Simulation summary

Within r2SCAN, a largely disordered LuPt/a-HfO₂ stack, with 7 interfacial O atoms per nm² (remark: a learned potential made the glass; this method failed its lab check) is found to have an effective work function (EWF) of 3.848 eV.

K₂S (110) on a MgSiN₂ (010) substrate was studied in r²SCAN+rVV10 with HSE06 band edges, where its Ev(K₂S) - Ev(MgSiN₂) equals 1.03 eV and its Ec(K₂S) - Ec(MgSiN₂) equals -1.20 eV.